Simulation summary

* tetragonal MgPt5Ga in P4/mmm: r2SCAN meta-GGA calculated band gap with spin-orbit coupling 0.00 eV
* tetragonal Mg4NiIr in P4/mmm: r2SCAN meta-GGA width of hyperbolic range 0.00 eV, mean interband ε2 from 800 to 2500 nm 22
* tetragonal Sc2CrAuC in P4/mmm: r2SCAN meta-GGA states at the Fermi level per eV per atom of its element (Sc 3d) 0.40, states at the Fermi level per eV per atom of its element (Cr 3d) 0.46, states at the Fermi level per eV per atom of its element (Au 5d) 0.091, states at the Fermi level per eV per atom of its element (C 2p) 0.11
* orthorhombic ordered Hg0.25Zn0.75Se in Pmn2_1: r2SCAN+rVV10 bulk over shear modulus 2.66, longitudinal sound speed 3.93 km/s, transverse sound speed 1.97 km/s, mean sound speed 2.21 km/s, Debye temperature 228 K, minimum lattice thermal conductivity 0.53 W/(m K)